Simulation summary

According to B3LYP-D4/C-PCM with no outer waters, [Ce(C4H4O6)(OH)(H2O)5](aq) (distorted pentagonal bipyramidal, doublet, ligand bound by 1 carboxyl O, protonated at alcohol O ×2; ligand, in any protonation state: L-tartrate) has a highest harmonic frequency of 3866 cm-1.
At the harmonic transition-state theory on optB88-vdW//rev-vdW-DF2 level, Co(tmeda)Cl2* + Al* → Co(tmeda)Cl* + AlCl* on the Co(0001) surface (tmeda: tetramethylethylenediamine) (remark: the same calculation in rev-vdW-DF2 missed its lab check on barriers; a pose with a barely broken bond is lower; only an estimate, as no saddle converged) shows a log10 of the reverse rate coefficient in s⁻¹ per surface site at 300 °C, for unit coverages of the reacting species of 7.7.
According to PBEsol, wurtzite GaN co-doped with Ca (8.33% of cation sites) and Zr (8.33% of cation sites) (+2% biaxially strained (0001) film, disorder represented by a single Ga40Ca4Zr4N48 SQS, concerted polarization flip through the flat-layered hexagonal structure) (remark: not checked against measurements) has an energy barrier to polarisation reversal, ΔE_b of 320.8 meV per formula unit, an end-point energy difference of the switching path (final minus initial) at fixed dopant arrangement of 10.2 meV per formula unit and a half of the polarisation reversal 2P_s along the c-axis of 114.3 μC/cm².
According to RPBE//r²SCAN+rVV10, the ligand transfer O* + WOF4 → O-WOF3* + F*, which hands F to a top Hf atom (originally bonded to 6 O) on pristine monoclinic HfO2(-111) (surface unit cell of 1.31 nm²) (remark: not checked against measurements) has an E_ads before reaction (negative = bound) of -1.58 eV and a ΔE from the separated reactants to the product of -1.02 eV.
According to HSE06 ΔSCF on r²SCAN+rVV10 geometries, a Cl atom (in AlCl; bonded to Al) of reacted AlCl3 (split into AlCl (on N) and 2 × Cl (on Si)) on bare β-Si3N4(10-10) (coverage 0.76 per nm²) (remark: its lab check passed, but had no case like this; other products may be lower) has a Cl 2p3/2 binding energy (referenced to the vacuum level of the adsorbate-free surface, calibrated to one measured line) of 205.10 eV.
At the r²SCAN+rVV10//rev-vdW-DF2 level, N2 on Cl-precovered Rh(111) (6.0 Cl/nm²) (1.01 nm² surface supercell) (remark: the same calculation in rev-vdW-DF2 missed its lab check on clean surfaces; the slab's lower magnetic state isn't used) shows an E_ads (negative if bound) of -0.74 eV and a weakening of adsorption relative to the clean surface (positive if weaker) of 0.01 eV.
At the RPBE on rescaled r²SCAN geometries level, one He atom captured by the N monovacancy in tantalum mononitride (P-62m) (remark: not checked against measurements) shows a log10 of the vacancy concentration per host atom required to trap 50% of the He at 100 °C of -14.5, a log10 of the vacancy concentration per host atom required to trap 50% of the He at 400 °C of -8.2 and a log10 of the vacancy concentration per host atom required to trap 50% of the He at 800 °C of -5.2.
At the LAK on r²SCAN geometries level, rutile-phase GeO2 (space group P42/mnm) with 4.17% of the Ge atoms replaced by Sb (1.5×10²¹ cm⁻³) (periodic dopants in the neutral charge state, lattice vectors of the r2SCAN-relaxed undoped host, spin-orbit effects omitted) (remark: the same calculation in HSE06 missed its lab check; the Fermi level is uncertain) shows a Fermi energy E_F above the valence-band maximum (VBM) of 4.069 eV and an upward shift of the absorption onset energy of 1.438 eV.